{"compound": "CrAlCdO4", "space_group": "P4_122, no. 91", "method": "r²SCAN+U", "mean Bader basin volume (Cd) [Å³]": 15.8, "mean Bader basin volume (Al) [Å³]": 3.3, "mean Bader basin volume (Cr) [Å³]": 8.1, "mean Bader basin volume (O) [Å³]": 12.3}